DFT results

Compound & Space group & Case & Theory & Result \\
\hline
tetragonal GaAlPAs & I-4m2 & - & GFN1-xTB (tight binding) & volume per atom 17.8 A^3/atom \\
(100) tetragonal ZnRh$_3$Hf$_4$ surface & I4/mmm & slab thickness = 4.6 Å & r2SCAN+SOC & DOS within ~0.2 eV of E$_F$ 0.829 states/eV per atom \\
(001) monoclinic FeMgF$_4$ surface & C2/c & slab thickness = 3.6 Å & DFT-r2SCAN & ionization potential (IP) 5.51 eV \\
MgLaCu2Ga2 & P-3m1 & - & DFT (LDA) & DOS within ~0.2 eV of E$_F$ 0.608 states/eV per atom \\
YRuRh₂C & Cmmm, no. 65 & iridium atom occupying a rhodium lattice site, substituted fraction x = 1/12 & PET-OMat-S (machine-learned potential) & substitutional energy 0.26 eV \\
(11-20) rhombohedral ZnCuBa$_2$ surface & R3m & slab thickness = 6.7 Å & DFT-HSE06 & calculated band gap E$_g$ 0.00 eV \\
monoclinic SnTaS$_4$ & P2$_1$/m & Sb$_{\mathrm{Ta}}$ center, 1-in-4 replacement & DFT-PBEsol & DOS within ~0.4 eV of E$_F$ 0.262 states/eV per atom \\
orthorhombic InAlW$_2$O$_8$ & Pmmm & - & LAK & DOS within ~0.4 eV of E$_F$ 0.270 states/eV per atom \\